regular Si-O bond near the interface of SiO2 on 4H-SiC(11-20), 0.2 Å into the 4H-SiC from interface 1, total charge 0, reaction: Si-O + H2O → Si-OH + H-O | DFT-r2SCAN (remark: one path at one site in one model; may include a change elsewhere in the stack; the products have a lower arrangement; only H's modes are counted, with one too many at the saddle; not checked against measurements) | ZPE correction to the forward barrier (H): -0.019 eV | ZPE correction to the forward barrier (D): -0.014 eV | ZPE correction to the reverse activation energy (H): -0.008 eV | ΔZPE of the reverse barrier with deuterium: -0.006 eV | zero-point energy correction to the reaction energy, with hydrogen: -0.011 eV | difference in zero-point energy between products and reactants, with deuterium: -0.008 eV
an As dangling bond (backed by three Ga) near the interface of HfO2 on GaAs(110), 1.3 Å into the GaAs from interface 1, the upper (110) face of GaAs against HfO2, total charge 0, reaction: As• + HF → As-F + H | DFT-r2SCAN (remark: one path at one site in one model; the released atom ends up bonded, not free; an end point may not be fully relaxed; may include a change elsewhere in the stack; more than one step, with one saddle converged; the path dips below its start; the path dips below its end; only H's modes are counted, with one too many at the saddle; not checked against measurements) | ZPE correction to the forward barrier (H): -0.100 eV | ZPE correction to the forward barrier (D): -0.071 eV | ZPE correction to the reverse activation energy (H): -0.061 eV | ΔZPE of the reverse barrier with deuterium: -0.043 eV | zero-point energy correction to the reaction energy, with hydrogen: -0.039 eV | difference in zero-point energy between products and reactants, with deuterium: -0.028 eV
silicon dangling bond with two Si neighbors and one O neighbor, near the interface between Si(001) and HfSiO4, 0.6 Å into the Si from interface 2, the lower (001) face of Si against HfSiO4, total charge 0, reaction: Si-H + H′2 → Si-H′ + HH′ | DFT-r2SCAN (remark: one path at one site in one model; only H's modes are counted; the same calculation in HSE06 missed its lab check) | ZPE correction to the forward barrier (H): -0.049 eV | ZPE correction to the forward barrier (D): -0.034 eV | ZPE correction to the reverse activation energy (H): -0.009 eV | ΔZPE of the reverse barrier with deuterium: -0.006 eV | zero-point energy correction to the reaction energy, with hydrogen: -0.040 eV | difference in zero-point energy between products and reactants, with deuterium: -0.028 eV
an As dangling bond (backed by two Ga) near the interface of Al2O3 on As-terminated GaAs(001), 0.7 Å into the GaAs from interface 1, the upper As-terminated (001) face of GaAs against Al2O3, total charge 0, reaction: among the atoms of As• + NH3, a step that breaks As-As, Al-N and N-H and forms As-N, As-H and Al-N | DFT-r2SCAN (remark: one path at one site in one model; a more direct path may be much lower; only H's modes are counted; not checked against measurements) | ZPE correction to the forward barrier (H): -0.223 eV | ZPE correction to the forward barrier (D): -0.158 eV | ZPE correction to the reverse activation energy (H): -0.077 eV | ΔZPE of the reverse barrier with deuterium: -0.055 eV | zero-point energy correction to the reaction energy, with hydrogen: -0.146 eV | difference in zero-point energy between products and reactants, with deuterium: -0.103 eV
vacant oxygen site near the boundary between (001)-oriented SnO and its amorphous Al2O3 overlayer, 1.1 Å into the amorphous Al2O3 from interface 1, total charge 0, reaction: the O vacancy + H2 → 2 H on its cations | r2SCAN+rVV10 (remark: one path at one site in one model; only H's modes are counted; not checked against measurements) | ZPE correction to the forward barrier (H): -0.030 eV | ZPE correction to the forward barrier (D): -0.021 eV | ZPE correction to the reverse activation energy (H): -0.070 eV | ΔZPE of the reverse barrier with deuterium: -0.049 eV | zero-point energy correction to the reaction energy, with hydrogen: 0.040 eV | difference in zero-point energy between products and reactants, with deuterium: 0.028 eV